Calculated properties

We ran LAK ΔSCF on r2SCAN geometries on a Zn atom (neighbours O at 1.94, 1.96 and 2.01 Å; H at 1.62 Å; nearest metal Zn at 2.99 Å; 1.62 Å from the defect) at interstitial H (charge -1; as H on metal; nearest metals Zn at 1.6 Å, Zn at 1.8 Å, Ga at 2.6 Å, Zn at 2.7 Å and In at 3.2 Å) in am-InGaZnO₄ (remark: not checked against measurements; a learned potential made the glass; usually not the lowest form at this charge; without the cell's charged background, about 0.2 eV higher per unit of positive charge) and found that its Zn 2p XPS binding energy shift vs. the mean over Zn atoms in the defect-free film is -0.52 eV.

We ran HSE06-D3(BJ)//r2SCAN+rVV10 on the etch step (*O)SiF3 + CHF3(g) → *OCHF2 + SiF4(g) (CHF3 breaking the last Si-O back bond; once the site has reacted with 2 HF) on (101)-oriented α-cristobalite SiO₂ with 4.9 single surface silanol groups per square nanometer (simulation box with 1.63 nm² in-plane area) (remark: not checked against measurements) and found that its initial-state adsorption energy E_ad (negative for binding) is -0.30 eV, its reaction energy from separated reactants to separated products is 0.06 eV, its ΔE_rxn (separated reactants → separated products, best site found) is 0.01 eV, its final-state energy relative to the separated reactants (products still adsorbed) is -0.34 eV and its desorption energy of the gas-phase product is 0.40 eV.